Simulation summary

Q: What does PET-OMAD-S (machine-learned potential) give for δ′-NbN?
A: The lowest optical phonon at the zone centre (negative if imaginary) is 185.5 cm⁻¹.

Task: estimate the MACE-MPA-0 (machine-learned potential) result for NbWC (space group P4/nmm).
Answer: lowest optical phonon at the zone centre (negative if imaginary) 116.8 cm⁻¹